F in Fmmm / rVV10 (remark: without LO-TO splitting) / highest Γ-point phonon frequency: 926 cm^-1
CuYTe2 in I-42d / HISS (remark: doubtful) / hole effective mass mh* harmonically averaged over directions: 2.423 m0
Ga2AlBAs4 in P3m1 / SCAN (remark: doubtful: it includes the strain energy of another functional's geometry) / enthalpy of formation: -0.19 eV/atom
Ga5AlP4Bi2 in Pmm2 / r²SCAN (remark: doubtful: the gap is so narrow that the bands may be crossed or inverted) / computed band-gap energy: 0.04 eV